Task: estimate the r²SCAN+U result for MnNiAsO$_{6}$ (space group P$\bar{3}$1c, No. 163).
Answer: average Bader volume per Ni atom 8.7 Å^3, average Bader volume per Mn atom 6.5 Å^3, average Bader volume per As atom 5.7 Å^3 and average Bader volume per O atom 10.9 Å^3

Q: What does DFT-r2SCAN give for YRh4ZnIn2 (space group P4/mmm)?
A: The average Bader volume per Y atom is 12.9 Å^3, the average Bader volume per Rh atom is 18.7 Å^3, the average Bader volume per Zn atom is 11.9 Å^3 and the average Bader volume per In atom is 15.7 Å^3.

Q: What does r²SCAN+rVV10 give for C$_{12}$H$_{20}$Si$_{2}$ (space group C222$_{1}$, No. 20)?
A: The average Bader volume per Si atom is 8.9 Å^3, the average Bader volume per C atom is 13.2 Å^3 and the average Bader volume per H atom is 7.0 Å^3.

Q: What does r²SCAN+rVV10 give for La2NiRhBi4 (space group P-4m2)?
A: The average Bader volume per La atom is 23.0 Å^3, the average Bader volume per Ni atom is 15.7 Å^3, the average Bader volume per Rh atom is 20.5 Å^3 and the average Bader volume per Bi atom is 32.1 Å^3.

Task: estimate the r²SCAN+rVV10 result for UNiRbTe$_{3}$ (space group P2$_{1}$/m, No. 11).
Answer: average Bader volume per Rb atom 28.6 Å^3, average Bader volume per Ni atom 15.2 Å^3, average Bader volume per U atom 22.5 Å^3 and average Bader volume per Te atom 42.6 Å^3

Q: What does DFT-r2SCAN give for LaPt2Ga2 (space group I4/mmm)?
A: The average Bader volume per La atom is 21.4 Å^3, the average Bader volume per Pt atom is 24.8 Å^3 and the average Bader volume per Ga atom is 14.1 Å^3.

Task: estimate the r²SCAN+rVV10 result for MnSiS4 (space group C2/m).
Answer: average Bader volume per Mn atom 8.9 Å^3, average Bader volume per Si atom 5.3 Å^3 and average Bader volume per S atom 23.9 Å^3

Task: estimate the DFT-r2SCAN result for Pb$_{13}$Rh$_{4}$La$_{3}$ (space group Pm$\bar{3}$n, No. 223).
Answer: average Bader volume per La atom 24.0 Å^3, average Bader volume per Rh atom 21.0 Å^3 and average Bader volume per Pb atom 27.8 Å^3

Task: estimate the DFT-r2SCAN result for MnAg$_{5}$Se$_{5}$ (space group C2/m, No. 12).
Answer: average Bader volume per Ag atom 20.7 Å^3, average Bader volume per Mn atom 11.7 Å^3 and average Bader volume per Se atom 24.4 Å^3

Task: estimate the r²SCAN+rVV10 result for Sc$_{5}$AgSe$_{8}$ (space group F$\bar{4}$3m, No. 216).
Answer: average Bader volume per Ag atom 23.1 Å^3, average Bader volume per Sc atom 11.2 Å^3 and average Bader volume per Se atom 33.9 Å^3

Q: What does DFT-r2SCAN give for BaCaAuN (space group Cmcm)?
A: The average Bader volume per Ba atom is 26.2 Å^3, the average Bader volume per Ca atom is 14.4 Å^3, the average Bader volume per Au atom is 32.9 Å^3 and the average Bader volume per N atom is 21.4 Å^3.

Q: What does r²SCAN+rVV10 give for Cs$_{6}$H$_{2}$Br$_{3}$Cl (space group C2/m, No. 12)?
A: The average Bader volume per Cs atom is 41.7 Å^3, the average Bader volume per H atom is 23.5 Å^3, the average Bader volume per Br atom is 47.5 Å^3 and the average Bader volume per Cl atom is 38.6 Å^3.